ZnNi2In in P4/mmm, No. 123 by r2SCAN -> E_f -0.1 eV per atom
ZrRhPdCu in Pmmm by PET-OMat-S (machine-learned potential) -> E_f -0.6 eV per atom
Ca3Cu2Zn2P4 in P-3m1, No. 164 by mBEEF (remark: doubtful: it includes the strain energy of another functional's geometry) -> E_f -0.9 eV per atom
Cs2CoF6 in Fm-3m, No. 225 by PBEsol (remark: doubtful) -> E_f -2.3 eV per atom
PbTi2SnO6 in Amm2, No. 38 by LDA (remark: doubtful: it includes the strain energy of another functional's geometry) -> E_f -2.6 eV per atom
Mo3Ru in P2/m, No. 10 by AM05 (remark: doubtful: it includes the strain energy of another functional's geometry) -> E_f 0.1 eV per atom
Zn2Ga2Sn2Sb5As in C2, No. 5 by r²SCAN+SOC -> E_f -0.1 eV per atom
Ca2SeTe in P4/mmm, No. 123 by PET-MAD-S 1.6 (machine-learned potential) -> E_f -2.1 eV per atom
Zr2SSe2Te in Cm, No. 8 by rVV10 -> E_f -1.3 eV per atom
Y4GaAs5 in Imm2, No. 44 by AM05 (remark: doubtful: it includes the strain energy of another functional's geometry) -> E_f -0.7 eV per atom
TaNbMoAu in F-43m by HSE06 (remark: doubtful: it includes the strain energy of another functional's geometry) -> E_f 0.1 eV per atom
Fr2CsBiH2F4 in I4/mmm, No. 139 by r2SCAN -> E_f -1.8 eV per atom